Simulation summary

At the BEEF-vdW level, Li6PO5I (space group F-43m, No. 216) shows a median photon energy of the optical transitions of 9.021 eV.